| compound | system | theory | remark | molecular adsorption energy (negative if bound) [eV] |
|---|---|---|---|---|
| Cu(111) (clean surface) | HfCl4 adsorbed on a full inhibitor layer of hexanethiol (bound by HexSH → C6H13S* + ½ H2; 6.1 per nm²), less one molecule per cell,, 1.48 nm² cell | r2SCAN+rVV10 | not checked against measurements | -0.49 |
| bare Ru(0001) | HfCl4 adsorbed on a full inhibitor layer of pyridine (bound by pyridine → pyridine*; 2.5 per nm²), less one molecule per cell,, 1.57 nm² cell | optB88-vdW//r2SCAN+rVV10 | not checked against measurements | -2.70 |
| NH$_2$/NH-terminated amorphous Si$_3$N$_4$ (4.3 NH$_2$/nm², 4.3 NH/nm²) | bis(ethylbenzene)molybdenum adsorbed, 1.16 nm² cell | r2SCAN+rVV10 | not checked against measurements; a structure isn't fully relaxed; crowded by its periodic images; one patch of a glass that a learned potential made; the slab has a lower form | -1.02 |
| a-SiO$_2$ surface covered with fluorine at 4.1 atoms/nm² | MoCl5 adsorbed, 1.45 nm² cell | optB88-vdW//r2SCAN+rVV10 | not checked against measurements; one patch of a glass that a learned potential made; the slab has a lower form | -0.83 |